DFT results

Task: estimate the DFT-PBEsol result for Si substituting for Ga (14-fold site) in ScCoGa₃ [Pm3̄m] (1/18 substitution).
Answer: substitution energy -0.05 eV

Task: estimate the MS-PBEl result for Cl substituting for Se in ScAuSnS2Se [Cmcm] (1 in 6) (remark: doubtful: it includes the strain energy of another functional's geometry).
Answer: substitution energy -0.30 eV

Task: estimate the DFT-HSE06 result for Mo substituting for Si in Zr2Si [I4/mcm] (1 in 8).
Answer: substitution energy 3.78 eV

Task: estimate the DFT (LDA) result for Cd substituting for In in Y2Sc3InN6 [P4mm] (1 in 4) (remark: doubtful: it includes the strain energy of another functional's geometry).
Answer: substitution energy 1.05 eV

Q: What does DFT-HSE06 give for Pd substituting for Ni in CoNi2CuAl4 [R-3m] (1 in 8)?
A: The substitution energy is -0.43 eV.

Task: estimate the MACE-MPA-0 (machine-learned potential) result for Al substituting for Sn in Sr₂CaSnTe₄ [P2/m] (1/4 substitution).
Answer: substitution energy 0.63 eV

Task: estimate the PET-OMat-S (machine-learned potential) result for Bi substituting for Sb in ordered AlAs₀.₂Sb₀.₈ [I4̄] (1/16 substitution).
Answer: substitution energy 0.54 eV

Task: estimate the DFT-HSE06 result for P substituting for O (site 6 of 7) in Zn₂SeMoO₇ [P2₁] (1/28 substitution).
Answer: substitution energy 5.20 eV